Calculated properties

Zn$_8$MgCa$_5$O$_2$N$_8$ in R$\bar{3}$m; Meep, on r2SCAN with the gap of HSE06; WGP extinction ratio at 193 nm 42.5 dB; wire-grid polarizer transmittance at 193 nm 27 %
Pb2MgWO6 in Pa-3, gap: HSE06, wavelength: 193, period: 100, width: 30, height: 150; an index that was given by hand (remark: with an index that was given by hand); WGP extinction ratio at 193 nm 45.0 dB; wire-grid polarizer transmittance at 193 nm 27 %; index of refraction of the film at 193 nm 2.19; Im(ñ) of the film at 193 nm 1.23
Sb8O8BrCl3F4 in P1, gap: G0W0, wavelength: 193, period: 100, width: 30, height: 150; Meep, on r2SCAN+rVV10 with the gap of G0W0 from r2SCAN; WGP extinction ratio at 193 nm 34.4 dB; wire-grid polarizer transmittance at 193 nm 24 %
Au$_6$ScLi in Fm$\bar{3}$m; Meep, on r2SCAN; WGP extinction ratio at 193 nm 12.4 dB; wire-grid polarizer transmittance at 193 nm 24 %